DFT results

Ba8Pt3Cu (space group R-3m) / optB86b-vdW / density 5.56 g/cm³ / energy above competing phases 21 meV/atom / states at Fermi level 0.73 per eV per atom
Sc₃Al₈Ge (space group Pmmm) / DFT-r2SCAN / density 3.43 g/cm³ / energy above competing phases 30 meV/atom / cohesive energy 4.18 eV/atom / states at Fermi level 0.31 per eV per atom
ZnGaAsS (space group Pmm2) / DFT-r2SCAN / density 4.71 g/cm³ / energy above competing phases 109 meV/atom / cohesive energy 3.14 eV/atom
Zr2(BO4)(PO4) (space group I-4m2) / DFT-r2SCAN / density 4.79 g/cm³ / energy above competing phases 34 meV/atom / cohesive energy 6.75 eV/atom
In₄TeSe₂ (space group Pnnm) / r²SCAN+rVV10 / density 6.02 g/cm³ / energy above competing phases 16 meV/atom / cohesive energy 3.13 eV/atom
TiAl₂B₆ (space group P6/mmm) / DFT-r2SCAN / density 3.63 g/cm³ / energy above competing phases 52 meV/atom / cohesive energy 5.81 eV/atom / states at Fermi level 0.26 per eV per atom
Cs2YBi (space group Cmcm) / DFT-r2SCAN / density 3.73 g/cm³ / energy above competing phases 125 meV/atom / cohesive energy 2.39 eV/atom / states at Fermi level 0.90 per eV per atom
Na₆Ni₃Si₃₄ (space group R3̄m) / DFT-HSE06 / density 2.66 g/cm³ / energy above competing phases 29 meV/atom
Bi2Cu3PdO7 (space group P2/m) / DFT-r2SCAN / density 8.20 g/cm³ / energy above competing phases 86 meV/atom / cohesive energy 3.97 eV/atom
LiNb6C5O2 (space group R-3m) / DFT-r2SCAN / density 7.11 g/cm³ / cohesive energy 7.14 eV/atom / states at Fermi level 0.25 per eV per atom
TlAg₂Ga₃Al₄S₁₂ (space group P2₁) / DFT-r2SCAN / density 3.73 g/cm³ / energy above competing phases 9 meV/atom / cohesive energy 3.95 eV/atom
Ba₃CoN₃ (space group P6₃/m) / DFT-r2SCAN / density 5.33 g/cm³ / energy above competing phases -17 meV/atom / cohesive energy 4.21 eV/atom